Calculated properties

With r2SCAN+U, we obtain for Gd<sub>2</sub>Mo<sub>2</sub>O<sub>7</sub> (I4<sub>1</sub>/a, #88) a formation energy from the elements of -2.91 eV/atom.
Calculations on TlPd<sub>2</sub>O<sub>3</sub> (R-3m, #166) with r2SCAN meta-GGA yield a formation energy from the elements of -0.59 eV/atom.
Calculations on Y<sub>2</sub>Ge<sub>3</sub>N<sub>4</sub> (Pma2, #28) with r2SCAN meta-GGA yield a formation energy from the elements of -0.77 eV/atom.
With r2SCAN+rVV10, we obtain for Rb<sub>2</sub>HgP (R-3m, #166) a formation energy from the elements of -0.38 eV/atom.
With r2SCAN meta-GGA, we obtain for Y<sub>2</sub>PtO<sub>5</sub> (C2/c, #15) a formation energy from the elements of -2.59 eV/atom.
With r2SCAN meta-GGA, we obtain for Mn<sub>2</sub>Ga<sub>6</sub>P (P4/mmm, #123) a formation energy from the elements of -0.04 eV/atom.
Calculations on YMn2ScO6 (P31m) with r2SCAN meta-GGA yield a formation energy from the elements of -3.01 eV/atom.
With r2SCAN meta-GGA, we obtain for HfTiCrMn3 (R3m) a formation energy from the elements of -0.13 eV/atom.